Computed values

PBEsol predicts that Cs2NaAsBrCl5 (space group I4mm) (remark: doubtful) has a hole mass (harmonic mean over directions) of 2.087 m_e.

r²SCAN+SOC gives LiSr2LaSe4 (space group P2/m) a hole mass (harmonic mean over directions) of 0.722 m_e.

optB86b-vdW+U predicts that Cd3Zn3S2Se4 (space group P3m1) has a hole mass (harmonic mean over directions) of 0.298 m_e.

PBEsol predicts that In2SSe2 (space group C2/m) has a hole mass (harmonic mean over directions) of 0.612 m_e, a shear modulus (Hill average) of 24.50 GPa, a Young's modulus (Hill average) of 60.72 GPa, a Poisson's ratio (Hill average) of 0.239 and a longitudinal speed of sound in a polycrystal of 3.582 km/s.

LDA gives Mo2Se3Te (space group P-6m2) a hole mass (harmonic mean over directions) of 0.909 m_e.

PBEsol gives SiSe2O6 (space group P21/c) a hole mass (harmonic mean over directions) of 3.177 m_e, a shear modulus (Hill average) of 34.12 GPa, a Young's modulus (Hill average) of 82.69 GPa, a highest zone-centre vibration of the computed cell of 847.5 cm⁻¹, a Poisson's ratio (Hill average) of 0.212 and a longitudinal speed of sound in a polycrystal of 4.816 km/s.

PBEsol gives Mg2Au4Se3S5 (space group P1) (remark: doubtful) a hole mass (harmonic mean over directions) of 1.045 m_e.

PBEsol predicts that NaAgPbSnCl6 (space group R3) has a hole mass (harmonic mean over directions) of 2.007 m_e, a shear modulus (Hill average) of 4.92 GPa, a Young's modulus (Hill average) of 13.88 GPa, an elastic constant C11 of 34.95 GPa, an elastic constant C12 of 27.73 GPa and an elastic constant C13 of 21.36 GPa.

vdW-DF2 predicts that MgCdZn2Se2S2 (space group C2) has a hole mass (harmonic mean over directions) of 0.330 m_e, a highest zone-centre vibration of the computed cell of 329.3 cm⁻¹ and an energy of mixing from MgCdZn2Se4 and MgCdZn2S4 in the I-42m structure of 5.706 meV/atom.

HSE06 gives MoGaOCl4 (space group C2) a hole mass (harmonic mean over directions) of 1.064 m_e and a largest spin moment on one atom of 0.476 μB.

LDA gives KTl2TaSe4 (space group I-42m) a hole mass (harmonic mean over directions) of 0.490 m_e.

r2SCAN gives CuHg2AlTe4 (space group I-42m) a hole mass (harmonic mean over directions) of 0.115 m_e.